With transition-state theory on RPBE//r2SCAN+rVV10, we obtain for the reaction NH3(g) → NH2* + H* (dissociative adsorption) at the two atoms of one dimer (bare Ge and bare Ge) on clean silicon (001) surface with a 2×1 reconstruction (surface supercell of 2.36 nm²) (remark: r2SCAN+rVV10 missed its lab check on barriers; the adsorbed state is at another site) a log10 of the rate constant in s⁻¹ from the adsorbed state at 400 °C of 1.1, a log10 of the rate constant in s⁻¹ from the adsorbed state at 600 °C of 3.8, a log10 of the rate constant in s⁻¹ from the adsorbed state at 800 °C of 5.5 and a log10 of the rate constant in s⁻¹ from the adsorbed state at 1000 °C of 6.6.
With RPBE, we obtain for the niobium–vacancy pair moving on the iridium sublattice in iridium (Ir) (path: the lowest for long-range travel) (remark: a rival form or path lies close; the same calculation in PBEsol missed its lab check) a migration volume (positive if pressure raises the barrier) of 3.6 Å3, a minimum ∂Em/∂ε_biax over orientations, (111) plane, tensile strain positive of -159 meV/%, a highest slope of migration energy vs. tensile biaxial strain in the (111) plane among hop orientations of -64 meV/%, a lower limit over orientations of the slope of hopping barrier versus tensile strain, uniaxial loading along [100] of -187 meV/% and a maximum strain derivative of the migration barrier over orientations, uniaxial stress along [100] (tensile strain positive) of 68 meV/%.